We ran r2SCAN+U on CsFeCrF7 [P21] (remark: the magnetic order is undecided) and found that its magnetic moment is 0.20 μB per atom.
We ran r2SCAN+U fit to orders, Monte Carlo on RbCo2F6 [F-43m] (transition: Curie) and found that its Curie temperature by the fit to orders is 284 K.
When Th3NbIn2Sn3 [P63/mcm] is calculated with r2SCAN, the density is 9.52 g/cm³, the cohesive energy is 4.77 eV/atom and the states at Fermi level is 0.668 per eV per atom.
We ran r2SCAN+rVV10 on trigonal Ca5Se4I2 [#164] and found that its formation energy is -2.19 eV per atom.
When KBi2O3Cl [P6mm] is calculated with HSE06, the theoretical least direct gap is 4.83 eV.
When cubic Mn2CrO4 [#227] is calculated with r2SCAN+rVV10, the magnetic moment is 0.00 μB per atom. Experimentally, Mn2CrO4 (spinel) has a saturation moment per atom of 0.154 μB.
When K2MnCl2F4 [I4/mmm] is calculated with HSE06, the theoretical least direct gap is 3.23 eV.
When tetragonal Ba2InO3Cl [#129] is calculated with r2SCAN+rVV10, the density is 5.90 g/cm³, the energy above competing phases is -31 meV/atom and the cohesive energy is 5.08 eV/atom.
We ran r2SCAN on the (110) tetragonal TaVSi surface [#129] and found that its surface energy is 2.49 J/m².
We ran r2SCAN on orthorhombic TmMgAg2Al2 [#20] and found that its formation energy is -0.28 eV per atom.
When monoclinic Cs2Ni(PO4)(OH) [#9] is calculated with r2SCAN, the formation energy is -1.92 eV per atom.
When orthorhombic ScFeSi [#62] (ISPIN = 1) is calculated with r2SCAN, the density is 4.93 g/cm³, the cohesive energy is 4.97 eV/atom and the states at Fermi level is 1.12 per eV per atom.